Computed values

Q: What does r2SCAN meta-GGA give for Fe$_2$Y$_4$In$_3$ (P2/m)?
A: The net spin moment is 0.34 μB per atom.

Task: estimate the TASK result for Al$_3$Cr$_4$ (I4/mmm) (remark: doubtful).
Answer: net spin moment 0.12 μB per atom

Q: What does AM05 give for PtCuNi (Imma) (at p = 4.5 GPa)?
A: The net spin moment is 0.19 μB per atom.

Q: What does BLYP+U give for HoFe3Cu2 (P6/mmm)?
A: The net spin moment is 1.55 μB per atom.

Task: estimate the HSE06 hybrid DFT result for tetragonal potassium manganese fluoride (I4/mcm) (+3% uniaxial strain parallel to [001]) (remark: not the ground state).
Answer: net spin moment 1.00 μB per atom

Task: estimate the BEEF-vdW result for Ni$_{10}$Pd$_4$CoFe (C2/m) (+0.5% uniaxial strain parallel to [010]).
Answer: net spin moment 0.73 μB per atom

Q: What does SOGGA give for AuNi$_6$Ir (P4/mmm)?
A: The net spin moment is 0.38 μB per atom.

Task: estimate the r2SCAN meta-GGA result for Tl$_2$AgMnTe$_4$ (I$\bar{4}$2m).
Answer: net spin moment 0.53 μB per atom